Simulation summary

AlN(0001) with 0.75 ML NH<sub>2</sub> + 0.25 ML NH<sub>3</sub> on the surface Al atoms, reaction N-H* + HfCp(OMe)3 → N-Hf(C5H5)(OMe)2* + MeOH (HfCp(OMe)3 = (cyclopentadienyl)trimethoxohafnium), surface cell area 1.00 nm² by r2SCAN+rVV10 (remark: the polar slab has an unscreened field) → final-state (FS) bond length of the new Hf–N bond 2.31 Å
TiN(111), with a full layer of NH in the places of the next N, reaction N-H* + Hf(NMe2)4 → N-Hf(NMe2)3* + HNMe2 (first ligand exchange), 0.93 nm² supercell by r2SCAN+rVV10 → formed Hf-N bond length in the final state (FS) 2.38 Å